DFT results

TlAgS (space group P4/nmm, No. 129) | LDA | theoretical energy gap 0.36 eV
NiO2, sheet, two layers, parallel, O over a deeper O | LDA | IP 8.14 eV
Ba2Ir3Pt (space group R-3m, No. 166) | SOGGA | density of electronic states g(E) within roughly 0.4 eV on either side of the Fermi level 0.831 states/eV per atom | max. Γ phonon freq. (computed cell) 178.6 cm-1
Ta3Fe2 (space group I4/mmm, No. 139) | PET-OMat-S (machine-learned potential) | stiffness matrix element C44 62.32 GPa | max. Γ phonon freq. (computed cell) 230.4 cm-1 | ν (Hill average) 0.371 | longitudinal sound speed in the polycrystalline material 4.379 km/s | speed of sound (shear waves, polycrystal) 1.984 km/s | ΘD (elastic) 267.0 K